Computed values

| Compound | Symmetry | Functional | E_form [eV atom⁻¹] |
|---|---|---|---|
| trigonal Cd2BeSSe2 | P3m1 | PBEsol | -0.40 |
| monoclinic AlKSeS | C2 | WC | -1.25 |